Computed values

PBE gives 3C-silicon carbide [F-43m, cubic] (-2% biaxial strain in the (111) plane) a static permittivity of 10.2. As measured, unstrained SiC (3C, F-43m) has a static permittivity of 10.